DFT results

1. (001) BaGa2Ni3 surface (space group P-1), film thickness 13.9 Å: HSEsol (remark: doubtful: it includes the strain energy of another functional's geometry) specific surface energy 0.8 J m⁻²
2. (010) Au2Rb2SeTe surface (space group Amm2), film thickness 3.5 Å: DFT (LDA) (remark: doubtful: it includes the strain energy of another functional's geometry) specific surface energy 0.3 J m⁻²
3. (110) La2MgO4 surface (space group Cmce), film thickness 12.5 Å: WC (remark: doubtful: it includes the strain energy of another functional's geometry) specific surface energy 1.4 J m⁻²
4. (100) D022 niobium trialuminide surface, film thickness 3.8 Å: rev-vdW-DF2 (remark: doubtful: it includes the strain energy of another functional's geometry) specific surface energy 2.2 J m⁻²
5. LaZnGa3 (space group P21/m), (001) surface, 22.8 Å film: BEEF-vdW (remark: doubtful: it includes the strain energy of another functional's geometry) specific surface energy 0.9 J m⁻²
6. (100) CuMg2Y2 surface (space group Ibam), film thickness 6.4 Å: hybrid DFT (HSE06) (remark: doubtful: it includes the strain energy of another functional's geometry) specific surface energy 1.1 J m⁻²
7. (110) Ag2Nb3 surface (space group I4/mmm), film thickness 7.1 Å: HISS (remark: doubtful: it includes the strain energy of another functional's geometry) specific surface energy 1.9 J m⁻²
8. (11-20) MoN3Ta2 surface (space group P-6m2), film thickness 8.7 Å: DFT-PBEsol specific surface energy 2.7 J m⁻²